## monoclinic CrPtNi3 (space group C2/m), (1 0 0) facet, thickness t = 6.3 Å
HISS results
vacuum work function: 4.6 eV

## Ag3AuHg2O8 (space group P-1)
MACE-MPA-0 (machine-learned potential) results
shear sound speed (polycrystalline): 1.748 km s⁻¹
Θ_D (elastic): 244.4 K

## tetragonal CeRh2Sn2 (space group P4/nmm)
mBEEF results
magnetic moment per atom: 0.2 μ_B/atom

## orthorhombic CaSeO4 (space group Cmce), N atom occupying an O lattice site (NO) (site 1 of 3), 1 of 16 replaced
HSE06 results
cell parameter a: 7.223 Å
unit-cell parameter b: 14.61 Å
lattice parameter c: 6.447 Å
average distance from the impurity site to its closest neighbour: 1.738 Å
atomic volume change ΔΩ/Ω_0: 1.179 %

## tetragonal CsRbCaCl4 (space group I4mm)
GAM results
remark: doubtful: it includes the strain energy of another functional's geometry
formation enthalpy: -2.1 eV/atom

## hexagonal InGaS3 (space group P6_1), Ru atom occupying an In lattice site (RuIn), 1 of 6 replaced
optB88-vdW results
remark: doubtful: the moment doesn't fit the electron count, so bands are partly filled on this k-mesh
total spin moment m_s of the cell: 0.624 μ_B
maximum spin magnetic moment on a single atom: 0.353 μ_B

## monoclinic SrY2F8 (space group C2/m)
DD-PBE0 results
strong optical absorption onset E_onset at 10 μm⁻¹: 12.98 eV
optical reflectivity at a wavelength of 589 nm: 3.377 %
index of refraction at 589 nm: 1.450
imaginary part of the refractive index at 589 nm: 0.000
index of refraction at 193 nm: 1.497
imaginary part of the refractive index at 193 nm: 0.000

## tetragonal Mg2PdBi (space group P4/mmm)
r2SCAN results
density of states within about 0.4 eV of the Fermi energy: 0.345 states/eV per atom